DFT results

When SiAsS in C2/m is calculated with r2SCAN+rVV10, the ΔHf is -0.38 eV atom⁻¹.